{"formula": "unsupported 2-cation-layer (010) slab cleaved from ferroelectric o-HfO₂ (Pca21)", "case": "bare slab, polar direction along c", "xc": "r2SCAN on r2SCAN+rVV10 geometries", "remark": "not checked against measurements; it may have no barrier to the lower form; only metastable", "surface energy (mean of both faces) [J/m2]": 2.0, "energy relative to the bulk monoclinic (P21/c) phase [meV per cation]": 1667.8, "magnitude of the difference between its faces' vacuum levels [eV]": 0.01}